DFT results

Formula; Symmetry; Functional; Remark; Heat of formation [eV per atom]
InGaAl2Sb4; P3m1; r2SCAN meta-GGA; -; -0.2
Cd3S2Te; I-4m2, No. 119; r2SCAN meta-GGA; -; -0.7
GaAlB2P4; Pm; PET-OMat-S (machine-learned potential); -; -0.2
HfTi2; P-62m, No. 189; DFT-LDA; doubtful: it includes the strain energy of another functional's geometry; 0.1
CaPd2Sn; R-3m, No. 166; DFT-LDA; doubtful: it includes the strain energy of another functional's geometry; -0.7
Li2ThBr2I4; C2/m, No. 12; r2SCAN meta-GGA; -; -1.7
La4Pd2Zn2BC; I4/mmm; TM; -; -0.2
SrPt2ZnMg; I-4m2, No. 119; optPBE-vdW; -; -0.8
BaMgOS; P63mc, No. 186; SevenNet-l3i5 (machine-learned potential); -; -2.1
CuGaSiO4; Imma, No. 74; MACE-MPA-0 (machine-learned potential); -; -1.8
In2Al2PAs3; P3m1, No. 156; SCAN; doubtful: it includes the strain energy of another functional's geometry; -0.4
ScIrCo4; F-43m, No. 216; r2SCAN-L; doubtful: it includes the strain energy of another functional's geometry; -0.3